Computed values

Crystal  Space group  System  Method  Remark  Result
B5N2PAs2  R3m  -  PBEsol  -  near-Fermi-level density of states (DOS, window half-width ≈ 0.2 eV) 0.034 states/eV per atom
TeI4  I41/amd  +2.4% biaxial strain in the (001) plane  HSE06+D3  doubtful: the step to a band edge, which was taken from another method's bands, may not hold here  calculated bandgap 2.61 eV
CuPt-ordered In2PAs  R3m  -  PET-MAD-S 1.6 (machine-learned potential)  -  speed of sound (shear waves, polycrystal) 2.266 km/s; Debye temperature from elastic constants 251.3 K
bcc Hf  -  -  r²SCAN  doubtful: the cell is unstable against strain in DFT  stiffness matrix element C11 63.06 GPa; stiffness matrix element C12 120.5 GPa; stiffness matrix element C44 55.89 GPa
In4NAs3  P3m1  -  r²SCAN  -  cell volume per atom 25.0 Å^3/atom
Pd4Ag5  Immm  -  HSE06  -  calculated bandgap 0.00 eV
PtRu  Pmma  cell parameters taken from FePt  r²SCAN  -  near-Fermi-level density of states (DOS, window half-width ≈ 0.4 eV) 1.367 states/eV per atom
C2ZnN2Se2  C2/m  P = 0.5 GPa  rVV10  -  calculated bandgap 1.11 eV
GaRhLa  P-62m  -  MACE-MPA-0 (machine-learned potential)  -  formation energy -0.85 eV per atom
Lu2S3  R-3m  -  rev-vdW-DF2  -  photon energy at which the absorption coefficient reaches 10 μm⁻¹ 2.817 eV; 589 nm reflectivity 24.26 %; real refractive index (589 nm) 2.941; imaginary refractive index (589 nm) 0.000; real refractive index (193 nm) 2.121; imaginary refractive index (193 nm) 1.788
C10H3Br2Cl2IN2  P1  -  r²SCAN+D3(BJ)  -  distance from N to its farthest first-shell neighbor 1.334 Å
Si2S3Se  P1  Cm-ordered  HSE06+BSE  -  binding energy E_b of the lowest-energy direct exciton 1.191 eV; index of refraction n at a wavelength of 589 nm accounting for electron-hole attraction 2.196